At the HSE06 on r2SCAN+rVV10 geometries level, a vacuum-separated Hf0.5Zr0.5O2 (101) slab containing 3 cation planes and constructed from the tetragonal structure (space group P42/nmc) (indices based on a 3.6 × 3.6 × 5.2 Å unit cell, alternating Hf/Zr layers, 4 substitution(s) of 2 F for one O per 45 Å² on each side) (remark: not checked against measurements; it may have no barrier to the lower form; only metastable; the k-mesh can miss a band edge) shows an ionisation energy (face with the higher vacuum level) of 11.36 eV, an ionisation energy (face with the lower vacuum level) of 11.29 eV, an electron affinity (face with the higher vacuum level) of 5.18 eV, an electron affinity (face with the lower vacuum level) of 5.12 eV and a theoretical band gap (counting any surface states) of 6.2 eV.